DFT results

[WC] trigonal NbMo2 [P-3m1]: density of states within about 0.4 eV of the Fermi level = 0.561 states/eV per atom
[r2SCAN+SOC] orthorhombic BaPtGaSnGe [Aem2], (1,1) superlattice: density of states within about 0.4 eV of the Fermi level = 0.343 states/eV per atom
[r²SCAN] rhombohedral Y5C [R-3m]: density of states within about 0.4 eV of the Fermi level = 1.150 states/eV per atom
[BEEF-vdW] monoclinic Hf2Ta2InGa [P2/m], (1,1) superlattice: density of states within about 0.4 eV of the Fermi level = 0.688 states/eV per atom
[LAK] Ti2TaVN2 [P4mm]: density of states within about 0.4 eV of the Fermi level = 0.488 states/eV per atom
[AM05] monoclinic Hf4Mo [C2/m]: density of states within about 0.4 eV of the Fermi level = 1.029 states/eV per atom
[HSE] orthorhombic CoAg2NiAl4 [Pmmm]: density of states within about 0.4 eV of the Fermi level = 0.187 states/eV per atom, spin polarisation near the Fermi level = -0.01 %, largest spin moment on one atom = 1.145 μB
[r²SCAN] monoclinic Ni6CuAu [P2/m], (1,1) superlattice: density of states within about 0.4 eV of the Fermi level = 1.014 states/eV per atom, spin polarisation near the Fermi level = -67.73 %, largest spin moment on one atom = 0.684 μB
[GGA-PBEsol] ZrMnZn3Hg [R3m]: density of states within about 0.4 eV of the Fermi level = 0.546 states/eV per atom, spin polarisation near the Fermi level = -32.24 %, largest spin moment on one atom = 2.646 μB
[HSE] W [Im-3m]: density of states within about 0.4 eV of the Fermi level = 0.330 states/eV per atom, shear modulus (Hill average) = 171.5 GPa, Young's modulus (Hill average) = 438.8 GPa, elastic constant C11 = 580.0 GPa, elastic constant C12 = 207.5 GPa, elastic constant C44 = 162.2 GPa [experiment: shear modulus 153 GPa (bcc), Young's modulus 411 GPa (fiber), C11 523.27 GPa (bcc, single crystal, 300 K), C12 204 GPa (single crystal, 300 K), C44 160 GPa (bcc)]
[r²SCAN] trigonal Co4Al4GaGe [P-3m1], (1,1) superlattice: density of states within about 0.4 eV of the Fermi level = 0.671 states/eV per atom
[HISS] monoclinic Au2MnRhS4 [P2], (1,1) superlattice (remark: doubtful: the cell isn't fully relaxed): density of states within about 0.4 eV of the Fermi level = 0.144 states/eV per atom, spin polarisation near the Fermi level = 99.81 %, largest spin moment on one atom = 3.994 μB
[SCAN] Pt2AgGa [P4/mmm]: density of states within about 0.4 eV of the Fermi level = 0.237 states/eV per atom
[TM] tetragonal TaNb2Ge2 [P4/mbm]: density of states within about 0.4 eV of the Fermi level = 0.546 states/eV per atom
[GGA-PBEsol] NiZnGa [P42/mmc]: density of states within about 0.4 eV of the Fermi level = 0.377 states/eV per atom
[rVV10] orthorhombic RuB2: density of states within about 0.4 eV of the Fermi level = 0.275 states/eV per atom
[WC] tetragonal CaNiSnGe2 [I4mm]: density of states within about 0.4 eV of the Fermi level = 0.357 states/eV per atom
[DFT-LDA] HfTiInGa [P4mm]: density of states within about 0.4 eV of the Fermi level = 0.740 states/eV per atom
[AM05] orthorhombic VWB4 [Pmma], (2,2) superlattice: density of states within about 0.4 eV of the Fermi level = 0.456 states/eV per atom
[rMS-RPBEl] tetragonal FeRuSi4 [P4/mmm], (1,1) superlattice: density of states within about 0.4 eV of the Fermi level = 0.328 states/eV per atom
[HSE] tetragonal Sc2Ag2Cu2InGa [P-4m2], (1,1) superlattice: density of states within about 0.4 eV of the Fermi level = 0.287 states/eV per atom, shear modulus (Hill average) = 34.42 GPa, Young's modulus (Hill average) = 92.37 GPa, Poisson's ratio (Hill average) = 0.342, longitudinal speed of sound in a polycrystal = 4.382 km/s, transverse speed of sound in a polycrystal = 2.148 km/s
[GGA-PBEsol] hexagonal Ba2Sr2Pt2AuZn [P-6m2], (2,2) superlattice: density of states within about 0.4 eV of the Fermi level = 0.670 states/eV per atom
[WC] Lu3InC [Pm-3m] (remark: doubtful: the average over energy may be far from the value at the Fermi level itself, and can even change the other way): density of states within about 0.4 eV of the Fermi level = 0.283 states/eV per atom
[r²SCAN] orthorhombic MnPd2Ge [Cmcm]: density of states within about 0.4 eV of the Fermi level = 0.343 states/eV per atom, spin polarisation near the Fermi level = -7.28 %, largest spin moment on one atom = 4.095 μB